DFT results

| Crystal | Symmetry | System | Theory | Remark | Result |
|---|---|---|---|---|---|
| Cr2Ge3O10 | Cm | - | r²SCAN+rVV10 | - | bulk modulus 259 GPa |
| Hf2Ti2C3 | C2/m | - | r2SCAN | - | formation energy -0.96 eV/atom |
| KSr7Ti5V3N16 | P4mm | - | r2SCAN | - | volume 14.2 Å³/atom |
| LiAg2VO4 | Pc, no. 7 | - | r2SCAN | - | formation energy -1.68 eV/atom |
| SmCrCoSi2 | P4/nmm, no. 129 | - | r2SCAN | 4f moments left out | largest atomic moment 2.90 μB; magnetisation 0.00 T; size of the spin polarisation at Fermi level 0.00 %; lead of parallel spins over the best other order -284 meV per magnetic atom |
| Mg3ScN3 | P-31m, no. 162 | - | r2SCAN | - | volume 12.2 Å³/atom |
| Cu2IrO4 | P-1, no. 2 | - | r2SCAN | - | volume 10.3 Å³/atom |
| ruthenium dioxide (RuO2) | P2_1/m, no. 11 | - | r2SCAN | - | net magnetic moment 0.00 μB/atom |
| SiSO4 | P1, no. 1 | - | r²SCAN+rVV10 | - | density 2.02 g/cm³; energy above competing phases 49 meV/atom; cohesive energy 5.24 eV/atom |
| Pt2O3 | Ia-3 | - | the learned potential PET-MAD, at its own relaxed structure and not DFT's | - | volume in a learned potential, at its own relaxed structure 12.03 Å³ per atom; formation energy in a learned potential, at its own relaxed structures -0.251 eV per atom; energy above rivals in a learned potential, at its own relaxed structures 334 meV per atom |
| Ga5C | C2/m, no. 12 | - | r2SCAN | - | density 5.34 g/cm³; energy above competing phases 396 meV/atom; cohesive energy 3.24 eV/atom; states at Fermi level 0.19 per eV per atom |
| Sc3GeSe2 | Immm, no. 71 | (105) surface | r2SCAN | - | work function 3.28 eV |